Crystal & Symmetry & Theory & Bulk elastic modulus [GPa] \\
\hline
ordered Cd0.2Zn0.8S0.2Se0.8 & I-4m2 & DFT-PBEsol & 64 \\
strontium thorium lithium sulfide Sr2ThLi2S5 & C2/m & DFT-PBEsol & 51 \\